Simulation summary

Q: What does HISS give for a neutral vacancy on the thallium sublattice in PdTlF3 (Pm-3m, #221) (40-atom supercell)?
A: The average DOS within approximately ±0.4 eV of the Fermi level is 0.210 states/eV per atom.

Task: estimate the r2SCAN+rVV10 result for Ni3CoPd2Fe2Mn4 (I4mm, #107).
Answer: average DOS within approximately ±0.4 eV of the Fermi level 0.479 states/eV per atom, DOS spin polarization near EF -43.04 % and maximum spin magnetic moment on a single atom 3.990 μB

Task: estimate the r2SCAN result for Cd substituting for In (4-fold site) in Pd3In7 (Im-3m) (1 in 28) (remark: doubtful).
Answer: average DOS within approximately ±0.4 eV of the Fermi level 0.242 states/eV per atom

Q: What does AM05 give for Ta2FeBa3O9 (P-3m1, #164)?
A: The average DOS within approximately ±0.4 eV of the Fermi level is 0.200 states/eV per atom, the DOS spin polarization near EF is -99.97 % and the maximum spin magnetic moment on a single atom is 3.624 μB.

Q: What does LDA give for a substitutional vanadium impurity in Cu (Fm-3m, #225) (1 out of 27)?
A: The average DOS within approximately ±0.4 eV of the Fermi level is 0.435 states/eV per atom, the DOS spin polarization near EF is 17.62 %, the net spin magnetic moment per cell is 2.112 μB and the maximum spin magnetic moment on a single atom is 1.584 μB.

Q: What does HSE06 give for a neutral vacancy on the gallium sublattice in Ga2NiSc6 (P-62m, #189) (27-atom supercell)?
A: The average DOS within approximately ±0.4 eV of the Fermi level is 0.565 states/eV per atom, the DOS spin polarization near EF is 31.68 %, the net spin magnetic moment per cell is 10.73 μB and the maximum spin magnetic moment on a single atom is 0.458 μB.

Task: estimate the optB88-vdW result for MoNiB2 (P21/m).
Answer: average DOS within approximately ±0.4 eV of the Fermi level 0.315 states/eV per atom

Q: What does rMS-RPBEl give for Ga4Pt3IrLa2 (C222, #21)?
A: The average DOS within approximately ±0.4 eV of the Fermi level is 0.553 states/eV per atom.

Task: estimate the PBEsol result for cadmium at the vanadium position in A15 PdV3 (Pm-3n, #223) (1 out of 24).
Answer: average DOS within approximately ±0.4 eV of the Fermi level 1.215 states/eV per atom

Q: What does HSE06 give for a neutral vacancy on the zinc sublattice (next to 6 Sc and 3 Zn) in Zn2Sc (P-62m, #189) (27-atom supercell)?
A: The average DOS within approximately ±0.4 eV of the Fermi level is 0.449 states/eV per atom.

Q: What does HSE06 give for a neutral vacancy on the tin sublattice (next to 6 Ni) in Sn5InNi3 (P6/mmm, #191) (27-atom supercell)?
A: The average DOS within approximately ±0.4 eV of the Fermi level is 0.429 states/eV per atom.

Q: What does AM05 give for Ga5Mg2 (I4/mmm, #139)?
A: The average DOS within approximately ±0.4 eV of the Fermi level is 0.261 states/eV per atom.

Q: What does SCAN+rVV10 give for Ag7Al3 (P1)?
A: The average DOS within approximately ±0.4 eV of the Fermi level is 0.251 states/eV per atom.

Q: What does TM give for a neutral vacancy on the titanium sublattice in In3RhIrTi3 (P-6, #174) (24-atom supercell)?
A: The average DOS within approximately ±0.4 eV of the Fermi level is 0.616 states/eV per atom.

Task: estimate the PBEsol result for a neutral vacancy on the palladium sublattice in AgPdZr4 (P4/mmm, #123) (24-atom supercell).
Answer: average DOS within approximately ±0.4 eV of the Fermi level 0.715 states/eV per atom

Q: What does GFN1-xTB (tight binding) give for Si5C3 (P3m1)?
A: The average DOS within approximately ±0.4 eV of the Fermi level is 0.263 states/eV per atom.

Q: What does HISS give for InZr4N2 (Cmcm, #63)?
A: The average DOS within approximately ±0.4 eV of the Fermi level is 0.291 states/eV per atom.

Task: estimate the HSE06 result for neutral gallium on the palladium site (site 1 of 3) in Ga2NiPd3La2 (P3m1, #156) (32-atom supercell).
Answer: average DOS within approximately ±0.4 eV of the Fermi level 0.504 states/eV per atom

Q: What does r2SCAN give for In2NiIrMg4 (P-6m2, #187)?
A: The average DOS within approximately ±0.4 eV of the Fermi level is 0.478 states/eV per atom.

Task: estimate the r2SCAN result for a neutral vacancy on the tellurium sublattice (site 1 of 5) in PtSeTe (P3m1, #156) (45-atom supercell).
Answer: average DOS within approximately ±0.4 eV of the Fermi level 0.329 states/eV per atom

Q: What does r2SCAN+SOC give for zirconium at the hafnium position in ZnNiRhHf (I-4m2, #119) (1 out of 8)?
A: The average DOS within approximately ±0.4 eV of the Fermi level is 0.370 states/eV per atom.

Q: What does HSE06 give for neutral titanium on the tungsten site in WTi2 (I4/mmm, #139) (27-atom supercell)?
A: The average DOS within approximately ±0.4 eV of the Fermi level is 1.083 states/eV per atom.

Q: What does r2SCAN give for a neutral vacancy on the carbon sublattice in CuSc4C2Sb (P-6m2, #187) (32-atom supercell)?
A: The average DOS within approximately ±0.4 eV of the Fermi level is 0.573 states/eV per atom.

Task: estimate the HSE06 result for neutral copper on the platinum site (site 4 of 5) in Cu6Pt5 (P1, #1) (33-atom supercell).
Answer: average DOS within approximately ±0.4 eV of the Fermi level 0.378 states/eV per atom

Task: estimate the vdW-DF2 result for selenium at the sulfur position in rock salt ScS (Fm-3m, #225) (1 out of 16).
Answer: average DOS within approximately ±0.4 eV of the Fermi level 0.669 states/eV per atom

Q: What does PBEsol give for Pt substituting for Au (site 2 of 4) in Au4AgCu2Sn5 (P3m1) (1 in 12)?
A: The average DOS within approximately ±0.4 eV of the Fermi level is 0.378 states/eV per atom.

Q: What does r2SCAN give for bismuth at the niobium position (7-fold site) in Nb5Se4 (I4/m, #87) (1 out of 15)?
A: The average DOS within approximately ±0.4 eV of the Fermi level is 0.520 states/eV per atom.

Q: What does SG4 give for a neutral vacancy on the zinc sublattice in ZnPd6Mo (P4/mmm, #123) (32-atom supercell)?
A: The average DOS within approximately ±0.4 eV of the Fermi level is 0.734 states/eV per atom.

Q: What does HSE06 give for Yb2Si2O7 (C2/m)?
A: The average DOS within approximately ±0.4 eV of the Fermi level is 0.327 states/eV per atom.

Task: estimate the HSE06 result for titanium at the scandium position (next to 4 Ag and 6 Ga) in Ga2AgSc2 (C2/m, #12) (1 out of 12).
Answer: average DOS within approximately ±0.4 eV of the Fermi level 0.462 states/eV per atom

Q: What does optPBE-vdW give for a neutral vacancy on the lanthanum sublattice in AuLaSrGe (F-43m, #216) (32-atom supercell)?
A: The average DOS within approximately ±0.4 eV of the Fermi level is 0.500 states/eV per atom.

Task: estimate the HSE06 result for PbRh8Ge5Si2 (P1, #1) (near configuration).
Answer: average DOS within approximately ±0.4 eV of the Fermi level 0.280 states/eV per atom